Cd3HgZn2S6 (space group Cm), +2.4% uniaxial strain along [100]
functional: PET-OMat-S (machine-learned potential)
strain-induced change in total energy: 2.622 meV per atom
uniaxial stress (tension positive): 1.456 GPa

GaAl2As2Sb (space group Imm2)
functional: SCAN
remark: doubtful: it includes the strain energy of another functional's geometry
formation energy: -0.41 eV/atom

AlGaPAs (space group Pm)
functional: MACE-MPA-0 (machine-learned potential)
formation energy: -0.47 eV/atom

Pb3Zr2TiO9 (space group Pm), +1.6% biaxial strain in the (010) plane, other dimensions held
functional: MACE-MPA-0 (machine-learned potential)
strain-induced change in total energy: 4.979 meV per atom
half-trace of the in-plane stress tensor (compression negative): 3.216 GPa